Formula; Symmetry; Theory; Absorption of a small sphere in water (400 to 700 nm) [μm²/μm³]; Absorption of a small sphere in water (700 to 1350 nm) [μm²/μm³]
Ni2As; Cmc21; r2SCAN; 19; 4.3
YSn3; Cmcm; r2SCAN; 15; 3.2
V2Ru; Cmcm; r2SCAN; 7.2; 3.4
IrAl6Si2; P-62m; r2SCAN; 6.8; 3.8
Y8Sn3GeTe4; R-3m; r²SCAN+rVV10; 15; 6.0
HfZn3; P63/mmc; r2SCAN; 15; 5.0
ScNb2Al; P4/mmm; r2SCAN; 13; 4.3
VNiRuGa; I-4m2; r2SCAN; 8.2; 2.8
Mg4Pt7Si6; Im-3m; r2SCAN; 10; 2.1
YGa2Al2; I4/mmm; r2SCAN; 12; 4.1
Ag2Au3Sb; Cmmm; r2SCAN; 19; 3.3
MgZn3; P63/mmc; r2SCAN; 7.2; 3.6
Sc3SeS2; Immm; r2SCAN; 49; 5.6
MnCuSb2; Amm2; r2SCAN; 14; 4.0
Co4PdS8; C2/m; r2SCAN; 16; 6.3
BaAu4In6; P-6m2; r2SCAN; 14; 2.8
Zr4SnC3; P63/mmc; r2SCAN; 15; 5.3
Mg2Ni3Sn; P63/mmc; r2SCAN; 19; 5.3
BaPt3GaSi; Cmcm; r2SCAN; 19; 7.6
LaCu6P2; P4/mmm; r2SCAN; 19; 6.7
Ba2Zn3; Immm; r2SCAN; 24; 6.1
tetragonal diiron boride; I4/mcm; r2SCAN; 12; 5.1
Ca2ZnAl; P4/mmm; r2SCAN; 23; 8.5
NbMn4Ir; F-43m; r2SCAN; 10; 2.8